DFT results

[r²SCAN on r²SCAN+rVV10 geometries] surface-hydroxylated m-HfO2(-111) (2.3 OH_t and 2.3 OH_br per nm²), surface Hf atom (bonded to 6 O, and to N of the adsorbate; 1.5 Å below the adsorbate-free surface's top heavy atom) beside the adsorbed product of the step O-W(NtBu)2(NMe2)* + H2O → O-W(NtBu)2(OH)* + HNMe2 (earlier: W(NtBu)2(NMe2)2 binds at O-H and loses NMe2 as HNMe2), coverage 0.76 per nm² (remark: the product may have lower forms): Bader charge on Hf in the ground state = 2.65 e, net Bader charge of the core-ionized hafnium atom, core-hole charge included = 2.77 e